Computed values

* a free-standing (101) film of 8 cation layers cut from polar orthorhombic (Pca21) HfO2, polar axis c, with 1 × (NH2⁻ added on the positive face and H⁺ added on the negative face) per 36 Å² cell: r2SCAN+rVV10 (remark: not checked against measurements) effective coordination number (ECN) in cation layer 7, counting from the positively polarised face 6.5, effective coordination number (ECN) in cation layer 8, counting from the positively polarised face 5.1
* free-standing ZrO2 slab (parent phase: polar orthorhombic Pca21, orientation: (011), cation layers: 8), polar axis c, bare, faces named by its polarization as cut: r2SCAN+rVV10 (remark: not checked against measurements; the film left that phase as it relaxed, and what it became depends on the search) effective coordination number (ECN) in cation layer 7, counting from the positively polarised face 6.5, effective coordination number (ECN) in cation layer 8, counting from the positively polarised face 5.6